Calculated properties

C (space group Fd-3m), (111) cleavage through a layer of interstitial H, 36.48 H per nm² or 2 per primitive cell of the plane, neutral cell, cut between atomic planes 1.54 Å apart by PBEsol on rescaled r2SCAN geometries (remark: not checked against measurements; the guests by themselves already part the crystal) → change in the rigid work of separation per H atom (from the pure crystal's) -2.18 eV, peak traction (in rigid separation, estimated at r2SCAN's peak opening) 0.28 GPa, relative change in the peak traction (from the pure crystal's, estimated at r2SCAN's peak opening) -99.7 %
Al<sub>2</sub>O<sub>3</sub> (space group R-3c), (01-12) cleavage through a layer of interstitial H, corundum-type structure, 4.1 H per nm² or 1 per primitive cell of the plane, neutral cell, cut between atomic planes 1.35 Å apart, with O outermost on both sides by r²SCAN (remark: not checked against measurements) → change in the rigid work of separation per H atom (from the pure crystal's) -1.26 eV, peak traction (in rigid separation) 36.8 GPa, relative change in the peak traction (from the pure crystal's) -14.6 %